DFT-HSE06 run on zinc-blende GaP (space group F-43m), Sn on P's site, charge +1, spin 1, about C3v symmetry, nucleus: P with 4 Ga at 2.34 to 2.36 Å, 3.9 Å from the atom with the most spin, mean of 3 alike (remark: the ground state is unsure; the isotropic part lacks core polarization) finished: isotropic hfcc a(³¹P) = 3.56 MHz, ³¹P anisotropic hyperfine coupling constant b (A∥ = a + 2b) = 3.44 MHz
DD-PBE0 on HSE06 geometries run on 4H-SiC (space group P63mc), Cl on C's site next to P on C's site, 4H polytype, charge -1, spin 1/2, on the hexagonal site of C and the quasi-cubic site of C, about C1 symmetry, nucleus: P with 4 Si at 2.10 to 2.15 Å, part of the defect, 4.85 Å from the atom with the most spin (remark: probably depends on the cell's size; the isotropic part lacks core polarization) finished: isotropic hfcc a(³¹P) = -0.86 MHz, ³¹P anisotropic hyperfine coupling constant b (A∥ = a + 2b) = 0.12 MHz
PBEsol on HSE06 geometries run on zincblende InP, Hᵢ-V_P complex, charge +1, spin 1/2, about Cs symmetry, nucleus: P with 4 In at 2.54 to 2.56 Å, 2.56 Å from the atom with the most spin, mean of 2 alike (remark: this charge is never the stable one; the isotropic part lacks core polarization; in a test radical the isotropic part was over 25% off the all-electron value) finished: isotropic hfcc a(³¹P) = 113 MHz, ³¹P anisotropic hyperfine coupling constant b (A∥ = a + 2b) = 21.3 MHz